Q: What does HSE06 give for SrCdO2 (space group I41/amd)?
A: The heat of formation is -1.90 eV per atom.